Simulation summary

Q: What does B2GP-PLYP-D3(BJ)//ωB97X-D3(BJ) give for the gas-phase ion-pair formation e⁻ + SiCl(NHMe) → Si(NHMe)⁺ + Cl⁻ + e⁻ (remark: not checked against measurements)?
A: The thermochemical threshold energy at 0 K is 7.53 eV.

Task: estimate the PBE0-D3(BJ)//ωB97X-D3(BJ) result for the gas-phase dissociative ionization e⁻ + Si(tBu)F3 → Si(tBu)F2⁺ + F + 2 e⁻ (remark: not checked against measurements).
Answer: thermochemical threshold energy at 0 K 14.08 eV

Task: estimate the PBE0-D3(BJ)//ωB97X-D3(BJ) result for ion-pair production in the gas phase (e + P(NCO)3 → P(NCO)2⁺ + NCO⁻ + e) (remark: not checked against measurements).
Answer: thermochemical threshold energy at 0 K 8.06 eV

Task: estimate the r2SCAN-D4//ωB97X-D3(BJ) result for the gas-phase dissociative electron attachment e⁻ + SnH2(PMe3) → SnH2⁻ + PMe3 (remark: not checked against measurements).
Answer: thermochemical threshold energy at 0 K -0.02 eV

Task: estimate the B2GP-PLYP-D3(BJ)//ωB97X-D3(BJ) result for dissociative ionization of gaseous MoF2 into MoF + F⁺ + 2 e⁻ by electron impact (remark: not checked against measurements).
Answer: thermochemical threshold energy at 0 K 22.64 eV

Task: estimate the B2GP-PLYP-D3(BJ)//ωB97X-D3(BJ) result for the gas-phase dissociative electron attachment e⁻ + nBuNH2 → CH3CH2CH2CH2NH + H⁻ (parent molecule: butylamine) (remark: not checked against measurements).
Answer: thermochemical threshold energy at 0 K 3.61 eV

Q: What does PBE0-D3(BJ)//ωB97X-D3(BJ) give for the dissociative attachment process e + GeH3I → I + GeH3⁻ in the gas phase (remark: not checked against measurements)?
A: The thermochemical threshold energy at 0 K is 1.28 eV.

Q: What does PBE0-D3(BJ)//ωB97X-D3(BJ) give for the gas-phase ion-pair formation e⁻ + ZrH2Cl → ZrHCl⁺ + H⁻ + e⁻ (remark: not checked against measurements; a structure keeps a stray imaginary mode)?
A: The thermochemical threshold energy at 0 K is 9.46 eV.

Q: What does ωB97M-V//ωB97X-D3(BJ) give for the reaction CH2I2(g) + e⁻ → CHI2(g) + H⁻(g) (remark: not checked against measurements)?
A: The thermochemical threshold energy at 0 K is 3.34 eV.

Q: What does ωB97M-V//ωB97X-D3(BJ) give for the gas-phase dissociative ionization e⁻ + Zn(OEt)2 → Zn(OEt)⁺ + OEt + 2 e⁻ (remark: not checked against measurements; a structure keeps a stray imaginary mode)?
A: The thermochemical threshold energy at 0 K is 11.66 eV.

Q: What does B2GP-PLYP-D3(BJ)//ωB97X-D3(BJ) give for ion-pair production in the gas phase (e + SiH2ClBr → SiHClBr⁺ + H⁻ + e) (remark: not checked against measurements)?
A: The thermochemical threshold energy at 0 K is 10.91 eV.

Q: What does r2SCAN-D4//ωB97X-D3(BJ) give for the gas-phase ion-pair formation e⁻ + 4-NCC6H4NH2 → C7H4N⁺ (SMILES N#Cc1cc[c]cc1) + NH2⁻ + e⁻ (parent molecule: 4-aminobenzonitrile) (remark: not checked against measurements)?
A: The thermochemical threshold energy at 0 K is 12.67 eV.

Task: estimate the r2SCAN-D4//ωB97X-D3(BJ) result for the gas-phase dissociative ionization e⁻ + PO2H → P(O)H⁺ + O + 2 e⁻ (remark: not checked against measurements).
Answer: thermochemical threshold energy at 0 K 16.10 eV

Task: estimate the PBE0-D3(BJ)//ωB97X-D3(BJ) result for the gas-phase dissociative ionization e⁻ + SiMe2(NMe2)2 → SiMe2(NMe2) + NMe2⁺ + 2 e⁻ (remark: not checked against measurements; a ground state's spin is unsure; the ion is taken intact, though it has a lower isomer).
Answer: thermochemical threshold energy at 0 K 12.56 eV

Q: What does PBE0-D3(BJ)//ωB97X-D3(BJ) give for the gas-phase dissociative ionization e⁻ + Te(SiMe3)2 → Te(SiMe3)⁺ + SiMe3 + 2 e⁻ (remark: not checked against measurements)?
A: The thermochemical threshold energy at 0 K is 10.81 eV.

Task: estimate the CCSD(T)//ωB97X-D3(BJ) result for ion-pair production in the gas phase (e + BiF3 → BiF2⁺ + F⁻ + e) (remark: not checked against measurements).
Answer: thermochemical threshold energy at 0 K 9.74 eV

Task: estimate the ωB97M-V//ωB97X-D3(BJ) result for the gas-phase dissociative ionization e⁻ + CuCl(CNMe) → CuCl⁺ + CNMe + 2 e⁻ (CNMe: methyl isocyanide) (remark: not checked against measurements; unsure, as CCSD(T) disagrees).
Answer: thermochemical threshold energy at 0 K 12.17 eV

Task: estimate the r2SCAN-D4//ωB97X-D3(BJ) result for the gas-phase dissociative electron attachment e⁻ + W(SiMe3)F5 → WF5⁻ + SiMe3 (remark: not checked against measurements).
Answer: thermochemical threshold energy at 0 K -0.10 eV

Task: estimate the B2GP-PLYP-D3(BJ)//ωB97X-D3(BJ) result for ion-pair production in the gas phase (e + MoClBr3 → MoBr3⁺ + Cl⁻ + e) (remark: not checked against measurements).
Answer: thermochemical threshold energy at 0 K 8.53 eV

Task: estimate the ωB97M-V//ωB97X-D3(BJ) result for the gas-phase dissociative ionization e⁻ + AlMe(NCO) → Al(NCO) + CH3⁺ + 2 e⁻ (remark: not checked against measurements).
Answer: thermochemical threshold energy at 0 K 11.12 eV

Q: What does B2GP-PLYP-D3(BJ)//ωB97X-D3(BJ) give for the dissociative attachment process e + SnCl(OH)3 → Cl + Sn(OH)3⁻ in the gas phase (remark: not checked against measurements)?
A: The thermochemical threshold energy at 0 K is 0.66 eV.

Q: What does ωB97M-V//ωB97X-D3(BJ) give for the gas-phase dissociative ionization e⁻ + CoBr(CO) → CoBr⁺ + CO + 2 e⁻ (remark: not checked against measurements)?
A: The thermochemical threshold energy at 0 K is 10.17 eV.

Task: estimate the r2SCAN-D4//ωB97X-D3(BJ) result for the gas-phase dissociative electron attachment e⁻ + ZnCl(NMe2) → Zn(NMe2) + Cl⁻ (remark: not checked against measurements).
Answer: thermochemical threshold energy at 0 K 0.96 eV

Q: What does B2GP-PLYP-D3(BJ)//ωB97X-D3(BJ) give for the gas-phase dissociative electron attachment e⁻ + TiCl3(OiPr) → TiCl3 + OiPr⁻ (remark: not checked against measurements)?
A: The thermochemical threshold energy at 0 K is 2.67 eV.